## YCoGe₂ (Cmcm, #63)
r2SCAN + Boltzmann transport results
remark: this method missed its lab check
ρ_ph along the a axis at 373 K: 22.5 uOhm cm
b-axis phonon-limited resistivity at 373 K: 76.5 uOhm cm
electrical resistivity due to phonon scattering at 373 K, current along c: 18.0 uOhm cm
average electrical resistivity over crystal directions at 373 K, phonon scattering only: 26.5 uOhm cm